crystal; case; method; remark; result
La on Hf's site in a stack of amorphous HfO2 between TiN(001) electrodes; 2.5 Å from the electrode's outer plane at interface 1, at a site bonded to 1 N + 5 O, 8.6×10¹³ per cm²; DFT-r2SCAN; "one site in one model; includes a wider rearrangement of the stack; not checked against measurements"; ΔEf at the electrode Fermi energy (reference states: dhcp-La, hcp-Hf) -0.41 eV
Ti occupying one Zr lattice site in an orthorhombic-phase Hf0.5Zr0.5O2 stack with TiN(111) top and bottom electrodes and excess O at an areal density of 5.6 nm⁻²; 3.0 Å off the electrode's outermost plane at interface 2, site: 6 O, 6.3×10¹³ per cm²; DFT-r2SCAN; "one site in one model; not checked against measurements"; formation energy at the electrode Fermi level, referenced to hcp Ti and hcp Zr 0.87 eV
Ge_Al substitution in the Mo(110)/amorphous Al2O3/Mo(110) sandwich containing 6.2 extra O per nm²; 2.4 Å off the electrode's outermost plane at interface 1, site: 5 O, 8.9×10¹³ per cm²; DFT-r2SCAN; "one site in one model; includes a wider rearrangement of the stack; not checked against measurements"; formation energy at the electrode's Fermi level (against Ge and fcc Al) 3.82 eV
Y on Hf's site in a stack of monoclinic HfO2(010) between Mo(110) electrodes with 5.6 more O per nm²; 10.5 Å from the electrode's outer plane at interface 2, in the monoclinic HfO2, at a site bonded to 7 O, 9.4×10¹³ per cm²; LAK; "one site in one model; not checked against measurements"; formation energy at the electrode Fermi level, referenced to hcp Y and hcp Hf -0.03 eV